First-principles data

1. c-Ge (Fd-3m) at a substitutional Te doping level of 3.4×10²⁰ cm⁻³ (atomic fraction 0.781%), periodically repeated neutral dopants, lattice constants fixed at the undoped r2SCAN values, no SOC, L-point conduction band edge: TASK on r²SCAN geometries (remark: not checked against measurements; its carriers are neither clearly free nor bound) valence-band shift ΔEv relative to the undoped crystal, aligned at the host cores -0.053 eV, unfolded spectral weight of the valence band maximum 99 %, VBM weight on Te 1.1 %, doping-induced conduction band edge shift (aligned at the host cores) -0.085 eV, band-unfolding weight of the CBM state 92 %, Te contribution to the conduction band minimum 2.0 %
2. RuO4 on the hydroxylated (001) facet of anatase-phase TiO2 carrying 4.7 terminal OH groups per nm², intact molecule, surface coverage 0.78 nm^-2: RPBE-D3//r²SCAN+rVV10 (remark: not checked against measurements; the real surface's reconstruction is left out) E_ads (negative for stable adsorption) -0.55 eV
3. amorphous phase of In-Ga-Zn-O with 1:1:2 cation stoichiometry, Zn atom (bonded to 4 O at 1.90 to 2.05 Å), non-defective cell, melt-quench realization 3: r2SCAN (remark: such values missed their lab check; a learned potential made the glass) ⁶⁷Zn quadrupolar coupling constant C_Q -18.5 MHz, quadrupolar asymmetry parameter ηQ 0.71
4. CH3C(O)CHCCH(a) → CH3CCHCCH(a) + O(a) on IrAl(110)-Al/Ir: rev-vdW-DF2 (remark: this method missed its lab check) forward activation barrier from the adsorbed reactant 1.04 eV
5. Si2H6(ads) on clean Pt(111), coverage 0.94 per nm², reacted: split into 2 × SiH (on Pt) and 4 × H (on Pt), 4 Si-H and 1 Si-Si bonds opened: RPBE minimum Si-Pt distance between adsorbate Si and surface Pt 2.28 Å
6. silicon monovacancy near the interface of SiO2 with the (110) face of silicon, in Si, d = 4.7 Å from interface 1, site CN = 4 (Si), EF − EV(Si) = 0, referenced to Si: r2SCAN (remark: one site in one model; not checked against measurements) ΔEf, charge state 0 3.92 eV, ΔEf, charge state -1 4.40 eV, ΔEf, charge state -2 5.22 eV
7. surface reaction SiI3N(C(CH3)(NCH3))(CH3)(ads) → SiI2N(C(CH3)(NCH3))(CH3)(ads) + I(ads) on CoSi2(111) with Si termination: harmonic transition-state theory on r²SCAN+rVV10//rev-vdW-DF2 (remark: the same calculation in rev-vdW-DF2 missed its lab check on barriers) log₁₀(k_−1/s⁻¹), reverse step, per site with θ = 1 for each reacting adsorbate, T = 300 °C -11.9, log10 of the fraction of gas-phase collisions with the surface that lead to reaction at 300 °C -3.5
8. bare amorphous InGaZnO4, surface Zn atom (bonded to 3 O, and to 2 F of the adsorbate; 3.1 Å below the adsorbate-free surface's top heavy atom) beside reacted F2 (split into F (on Ga and Zn) and F (on Zn)), coverage 0.86 per nm²: r²SCAN+rVV10 (remark: one small patch, and a learned potential made the glass; other products may be lower) minimum Zn–O bond length 1.97 Å, maximum Zn–O bond length 2.18 Å, length of the shortest zinc–fluorine bond to the adsorbate 2.05 Å, maximum bond length r_max(Zn–F_ads) 2.10 Å
9. rutile TiO2 with 1 W for Ti and 2 N for O in 8 formula units, lowest arrangement found, stress-free, space group Cm, the ideal rutile cell's axes a ≤ b, single domain at 0 K and fixed strain: LDA (remark: the same calculation in r2SCAN+rVV10 missed its lab check; the cell is polar, so this may be a frozen ferroelectric's response; undoped rutile TiO2 comes out much too soft) lowest principal static dielectric constant 154, middle eigenvalue of the static dielectric tensor 204, static dielectric constant εs (largest principal component) 294
10. reaction RhCp(CO)2(g) + 5/4 O2(g) → Rh(s) + 3/4 CpH(g) + CO2(g) + 9/4 CO(g) + 1/4 H2O(g): RPBE//rev-vdW-DF2 (remark: this method missed its lab check, putting depositions too far uphill) reaction energy (electronic) -3.48 eV, ΔrG at 200 °C, pi = 1 bar for every gas -4.90 eV, ΔrG at 300 °C, pi = 1 bar for every gas -5.18 eV, ΔrG at 400 °C, pi = 1 bar for every gas -5.45 eV
11. reaction cyclo[CH2CH2CHCHCH]* → CpH* + H* on Mo/N-terminated β-Mo2N(001): harmonic transition-state theory on rev-vdW-DF2 (remark: this method missed its lab check on barriers) decadic logarithm of the forward rate coefficient in s⁻¹ at 200 °C 10.3, decadic logarithm of the forward rate coefficient in s⁻¹ at 300 °C 10.8, decadic logarithm of the forward rate coefficient in s⁻¹ at 400 °C 11.2, log₁₀(k_−1/s⁻¹), reverse step, per site with θ = 1 for each reacting adsorbate, T = 300 °C 6.2
12. gaseous Sn(SiH3)2⁻, doublet, anion of: bis(silyl)tin: ωB97X-D3(BJ) net atomic charge of tin in the Hirshfeld scheme -0.34 e, Hirshfeld charge on each silyl ligand -0.33 e, Hirshfeld spin population on the Sn atom 0.78, Hirshfeld spin population on each silyl ligand 0.11
13. gas-phase silyl group transfer between CuCl and SiH4 producing Cu(SiH3) and HCl: PBE0-D3(BJ)//ωB97X-D3(BJ) (remark: not checked against measurements) H(products) − H(reactants) at 298 K 52.9 kJ/mol
14. Co [P63/mmc], free-standing 0.56 nm diameter [10-10] nanowire, 10 atoms per repeat: RPBE on rescaled PBEsol geometries (remark: a lower magnetic state may have been missed) DOS at EF 1.13 states/(eV atom)
15. clean In2O3(111), bixbyite (D5_3) structure, reaction In(CF3COO)2* + CF3COOH(g) → In(CF3COO)3* + H* (on O) at a top In atom (originally bonded to 5 O), cell area 1.78 nm²: RPBE//r²SCAN+rVV10 (remark: not checked against measurements; a state may be metastable) energy change on ligand uptake -0.39 eV
16. hexagonal La2O3, vacancy-assisted diffusion of substitutional zinc on lanthanum sites, path: the lowest for long-range travel within one plane, charge -4: r2SCAN (remark: the pair may not be bound; a rival form or path lies close; not checked against measurements) minimum eigenvalue of ΔPij = Pij(saddle) − ⟨Pij(ground state)⟩, averaged over orientations, P being the elastic dipole tensor (positive for expansion) -6.1 eV, intermediate principal value of the saddle-point elastic dipole tensor relative to the orientation-averaged ground state (positive = expansive) -0.3 eV, ΔP_max, largest principal elastic dipole of the transition state after subtracting the orientation-averaged ground-state dipole (positive for dilatation of the crystal) 11.1 eV